First-principles data

compound  system  method  remark  result
amorphous SiO2 with 4.1 OH per nm²  reaction O-H* + HfCp(NMe2)3 → O-Hf(C5H5)(NMe2)2* + HNMe2 (HfCp(NMe2)3 = (cyclopentadienyl)tris(dimethylamido)hafnium) at a full inhibitor layer of (dimethylamino)dimethyl(octyl)silane (bound by SiMe2(nOct)(NMe2) + H* → SiC10H23* + C2H7N; 2.8 per nm²), 1.45 nm² cell  rev-vdW-DF2//r²SCAN+rVV10  not checked against measurements; from a constrained structure, not a true saddle; one patch of a glass that a learned potential made; the slab has a lower form  apparent activation energy relative to the separated reactants 4.02 eV; energy barrier with respect to the adsorbed state 5.02 eV; transition-state destabilization by the inhibitor (positive if raised), inhibited minus uninhibited surface at their respective best sites 5.49 eV
amorphous HfO₂ with 6.7 OH/nm²  reaction [C4H10O3Si]H* + Hf(NMe2)4 → [C4H10O3Si]Hf(NMe2)3* + HNMe2 (Hf(NMe2)4 = tetrakis(dimethylamido)hafnium) at a full inhibitor layer of butyltrihydroxysilane (bound by Si(nBu)(OH)3 + OH* → SiC4H11O3* + H2O; 4.2 per nm²), 1.19 nm² periodic slab model  HSE06-D3(BJ)//r²SCAN+rVV10  not checked against measurements; one patch of a glass that a learned potential made; the reference layer relaxed to a lower form  apparent activation energy relative to the separated reactants -0.44 eV; energy barrier with respect to the adsorbed state 0.30 eV; energy of the adsorbed products relative to the separated reactants -1.10 eV; reaction energy including product desorption, relative to the separated reactants -0.95 eV
bare W(110)  reaction Hf(MeCp)2Me2 → C14H19Hf* + H* (by C-H scission; Hf(MeCp)2Me2 = dimethylbis(methylcyclopentadienyl)hafnium) at a full inhibitor layer of bis(dimethylamino)dimethylsilane (bound by SiMe2(NMe2)2 → SiC4H12N* + C2H6N*; 1.3 per nm²), 1.48 nm² cell  rev-vdW-DF2//r²SCAN+rVV10  not checked against measurements; the inhibitors move aside, over an unknown barrier  apparent activation energy relative to the separated reactants 1.09 eV; energy barrier with respect to the adsorbed state 1.67 eV; transition-state destabilization by the inhibitor (positive if raised), inhibited minus uninhibited surface at their respective best sites 3.16 eV; energy of the adsorbed products relative to the separated reactants 0.35 eV
clean (100) surface of TiN  reaction Ru(tmm)(CO)3 → Ru(tmm)(CO)2* + CO* (Ru(tmm)(CO)3 = tricarbonyl(trimethylenemethane)ruthenium) at a full inhibitor layer of imidazole (bound by imidazole → C3H3N2* + ½ H2; 3.9 per nm²), less one molecule per cell,, 1.78 nm² periodic slab model  r²SCAN+rVV10  not checked against measurements; from a constrained structure, not a true saddle; the inhibitors move aside, over an unknown barrier; the top may be a constrained point on the way into the layer  apparent activation energy relative to the separated reactants -0.31 eV; transition-state destabilization by the inhibitor (positive if raised), inhibited minus uninhibited surface at their respective best sites 0.46 eV
clean Ru(0001) surface  reaction HfCl4 → HfCl3* + Cl* at a full inhibitor layer of butylsilane (bound by SiH3(nBu) → SiC4H10* + H2; 6.3 per nm²), 1.57 nm² periodic slab model  optB88-vdW//r²SCAN+rVV10  not checked against measurements; from a constrained structure, not a true saddle; the inhibitors move aside, over an unknown barrier; the reference layer relaxed to a lower form  apparent activation energy relative to the separated reactants 4.64 eV; energy barrier with respect to the adsorbed state 5.11 eV; transition-state destabilization by the inhibitor (positive if raised), inhibited minus uninhibited surface at their respective best sites 6.89 eV
clean Cu(111) surface  reaction Ru(chd)(CO)3 → Ru(chd)(CO)2* + CO* (Ru(chd)(CO)3 = tricarbonyl(1,3-cyclohexadiene)ruthenium) at a full inhibitor layer of 3-hexyne (bound by hexyne → C6H9* + ½ H2; 2.7 per nm²), less one molecule per cell,, 1.48 nm² periodic slab model  optB88-vdW//r²SCAN+rVV10  not checked against measurements; the inhibitors move aside, over an unknown barrier  apparent activation energy relative to the separated reactants -0.25 eV; energy barrier with respect to the adsorbed state 0.74 eV; transition-state destabilization by the inhibitor (positive if raised), inhibited minus uninhibited surface at their respective best sites 0.24 eV; energy of the adsorbed products relative to the separated reactants -0.90 eV